Computed values

compound & case & functional & remark & peak cross-section of the O K-edge absorption (1st of 2 peaks) [Mb] & peak cross-section of the O K-edge absorption (2nd of 2 peaks) [Mb] \\
\hline
amorphous InGaZnO$_4$ with a low mass density of 5.24 g cm⁻³ & O atom (neighbours Ga at 1.83 Å (which has 4 O), Zn at 1.92 Å (3 O), Zn at 2.04 Å (4 O)), no defects, quench #6, broadening = 1 eV, energy calibrated to expt. ZnO peak & r²SCAN with half a core hole & not checked against measurements; a learned potential made the glass & 1.26 & 0.64 \\